We ran N12 on titanium on the gallium site (Ti_{Ga}) in Ga2S2Te (I4_1md, tetragonal) (1 of 12 replaced) and found that its calculated energy separation between the highest filled and lowest empty states is 0.000 eV. When vanadium on the yttrium site in CaY2O4 (Fd-3m, cubic) (1 of 16 replaced) is calculated with HSE06+SOC, the calculated energy separation between the highest filled and lowest empty states is 3.362 eV, the total magnetic moment per cell is 1.999 μ_B, the largest atomic spin magnetic moment is 1.849 μ_B and the maximum absolute site-resolved orbital moment m_orb is 0.081 μ_B. When P substituting for Ge (site 9 of 12) in SnGe12Si3 (Pm) (1 in 24) is calculated with r²SCAN+rVV10, the calculated energy separation between the highest filled and lowest empty states is 0.000 eV. We ran PBEsol on iron on the copper site (Fe_{Cu}) in CuAu-ordered CuInS2 (1 of 8 replaced) and found that its calculated energy separation between the highest filled and lowest empty states is 0.000 eV. When aluminum on the mercury site (Al_{Hg}) (site 3 of 3) in ordered Cd0.625Hg0.375Te (Cm, monoclinic) (1 of 9 replaced) is calculated with r²SCAN+D3(BJ), the calculated energy separation between the highest filled and lowest empty states is 0.000 eV. When neutral antisite arsenic on the indium sublattice (As_{In}) (site 3 of 5) in In5AlAs6 (Pm, monoclinic) (24-atom supercell) is calculated with HSE06, the calculated energy separation between the highest filled and lowest empty states is 0.000 eV. We ran r²SCAN0 on antimony on the tellurium site (Sb_{Te}) (site 2 of 4) in Cd5ZnSe2Te4 (P3m1, trigonal) (1 of 16 replaced) and found that its calculated energy separation between the highest filled and lowest empty states is 0.000 eV. When oxygen on the fluorine site (O_{F}) (site 4 of 5) in NaZr2VF11 (C2/m, monoclinic) (1 of 22 replaced) is calculated with LC-ωPBE, the calculated energy separation between the highest filled and lowest empty states is 5.034 eV, the total magnetic moment per cell is 5 μ_B and the largest atomic spin magnetic moment is 2.379 μ_B.